DFT results

breakdown of Al(CH₃)₂Cl already adsorbed on Al/Ru-terminated RuAl(110) into Al(CH₃)Cl* and CH₃* by optB88-vdW//rev-vdW-DF2 (remark: the same calculation in rev-vdW-DF2 missed its lab check; it probably has a faster way to split) → activation barrier from the adsorbed reactant 0.11 eV, energy of the transition state relative to the gas-phase reactant -1.78 eV
reaction Al(CH3CH(CH2)CH3)(dmap)* → Al(CH3CH(CH2)CH3)* + dmap* on Al-terminated Ni2Al3(10-11), dmap: 1-dimethylamino-2-propoxide by RPBE//rev-vdW-DF2 (remark: DFT didn't follow the whole path) → activation barrier from the adsorbed reactant 0.80 eV
loss of one H atom from adsorbed HCOOH to the Ru(0001) surface, leaving COOH* and H*, at a CH₂CHCHCH₂ precoverage of 2.0 per nm², slab area 1.02 × 10⁻¹⁴ cm² per cell by r2SCAN+rVV10//rev-vdW-DF2 (remark: the same calculation in rev-vdW-DF2 missed its lab check on clean surfaces' barriers) → activation barrier from the adsorbed reactant 0.10 eV, reverse activation barrier from the separately adsorbed products 1.08 eV, energy of the transition state less that on the clean surface, both relative to the gas 0.09 eV
the reaction CH3CH* → CH2CH* + H* on Hf/N-terminated HfN(100) by r2SCAN+rVV10//rev-vdW-DF2 (remark: the same calculation in rev-vdW-DF2 missed its lab check) → activation barrier from the adsorbed reactant 0.58 eV
breakdown of CCHCHCC already adsorbed on Si/Ti-terminated Ti₅Si₃(0001) into CHCHC* and C2* by optB88-vdW//rev-vdW-DF2 (remark: the same calculation in rev-vdW-DF2 missed its lab check; the program warned about an electronic state) → activation barrier from the adsorbed reactant 1.05 eV
cleavage of bromine from surface-bound MoOBr₃, with MoOBr₂ and Br both staying adsorbed, on Mo₅Si₃(110) terminated by silicon by optB88-vdW//rev-vdW-DF2 (remark: the same calculation in rev-vdW-DF2 missed its lab check; the barrier may be too low, as DFT didn't follow the whole path) → activation barrier from the adsorbed reactant 0.24 eV
decomposition of MoO₂Br₂* to MoO₂Br* + Br* over silicon-terminated tetragonal MoSi₂(112) with preadsorbed chlorine (8.1 atoms/nm²), slab area 1.24 × 10⁻¹⁴ cm² per cell by RPBE//rev-vdW-DF2 (remark: the surface itself rearranges; an adsorbed state may be short-lived; the layer has a lower arrangement that the search missed; the barrier may be far too high, as the path may not begin at the reactant's lowest pose; the saddle has no imaginary mode on a rigid slab; the layer rearranges into a higher form than its reference, and a lower one may exist; may include a further rebuilding of the surface; the reactant is unbound in this method, so this means little) → activation barrier from the adsorbed reactant 2.84 eV
the reaction Si3H8* → SiH3SiHSiH3* + H* on Ni/Si-terminated NiSi(111) precovered with 2.6 PF3 per nm², 1.16 nm² cell by optB88-vdW//rev-vdW-DF2 (remark: the same calculation in rev-vdW-DF2 missed its lab check on clean surfaces' barriers; an adsorbed state may be short-lived) → activation barrier from the adsorbed reactant 0.39 eV
reaction RhCl(CO)2* → RhCl(CO)* + CO* on Si-terminated MnP-type RhSi(011) (axes b < a < c) precovered with 7.6 I per nm², slab area 1.58 × 10⁻¹⁴ cm² per cell by r2SCAN+rVV10//rev-vdW-DF2 (remark: the same calculation in rev-vdW-DF2 missed its lab check on clean surfaces' barriers; the layer rearranges into a higher form than its reference, and a lower one may exist) → activation barrier from the adsorbed reactant 1.44 eV, energy of the transition state relative to the gas-phase reactant 0.02 eV
Al(CH₃)₃Cl* fragmentation step giving Al(CH₃)₂Cl* + CH₃* on an Rh(100) slab by optB88-vdW//rev-vdW-DF2 (remark: the same calculation in rev-vdW-DF2 missed its lab check; further bonds break past the saddle) → activation barrier from the adsorbed reactant 0.09 eV
reaction Me-amd* → CH3NC(CH3)NCH2* + H* on Al/Cu-terminated η2-CuAl(001) (axes b < c < a), Me-amd: N,N'-dimethylacetamidinate by rev-vdW-DF2 (remark: this method missed its lab check) → activation barrier from the adsorbed reactant 1.68 eV
Ta(CH₃O)(NH₂)(ads) → Ta(CH₃O)(ads) + NH₂(ads) on ε-TaN(101̄1) (N termination) by rev-vdW-DF2 (remark: this method missed its lab check) → activation barrier from the adsorbed reactant 0.68 eV